First-principles data

[ωB97X-D3(BJ)] the reactant complex of the gas-phase protolysis Pt(CH3O)F5 + CH3OH → Pt(CH3O)2F4 + HF, triplet: Pt-F bond length (bond that breaks during the reaction) = 2.03 Å, Mayer bond order of the Pt–F bond broken in the reaction = 0.43, H-O bond length (bond that breaks during the reaction) = 1.21 Å, Mayer bond order of the H–O bond broken in the reaction = 0.50, Pt–O distance (bond formed in the reaction) = 3.65 Å, bond order (Mayer) of the Pt–O bond formed on going from reactants to products = 0.00